Simulation summary

formula & case & functional & remark & result \\
\hline
reaction H2O* + O* → 2 OH* on Ni/Si-terminated NiSi(010) (axes b < a < c) & - & rev-vdW-DF2 & this method missed its lab check & energy barrier measured from the isolated adsorbed reactants 0.14 eV \\
the gas-phase insertion VCl4 + SiH2 → V(SiH2Cl)Cl3 & - & PW6B95-D3(BJ)//ωB97X-D3(BJ) & the same calculation in ωB97M-V missed its lab check on transition metals' reaction enthalpies & ΔH$_{rxn}$ at 298 K -218.6 kJ mol⁻¹ \\
gaseous Rh(acac)3 & name: tris(acetylacetonato)rhodium & binary-encounter-Bethe (BEB) theory on Hartree-Fock orbitals with an ωB97M-V threshold & not checked against measurements; Hartree-Fock's electronic state may differ from DFT's & total ionisation cross section σ$_{ion}$ for 8 eV electrons 0.0778 Å²; total ionisation cross section σ$_{ion}$ for 10 eV electrons 1.07 Å²; total ionisation cross section σ$_{ion}$ for 12 eV electrons 2.25 Å²; total ionisation cross section σ$_{ion}$ for 15 eV electrons 5.22 Å²; total ionisation cross section σ$_{ion}$ for 20 eV electrons 14.0 Å²; total ionisation cross section σ$_{ion}$ for 30 eV electrons 28.5 Å² \\
BuPO3H2 adsorbed on Mo(110), with half a layer of O in threefold hollows (2×1) & adsorbed as the whole molecule, 0.55 per square nanometre & rev-vdW-DF2 & not checked against measurements; at best metastable, as a reacted form is lower in r2SCAN+rVV10 & E$_{slab}$+ads − E$_{slab}$ − E$_{ads}$,free -2.17 eV \\